Li2CdSiSeSTe2 in Cm, #8 | SevenNet-0+D3(BJ) (machine-learned potential) | polycrystalline shear wave velocity 1.179 km s⁻¹ | θ_D from elastic constants 136.3 K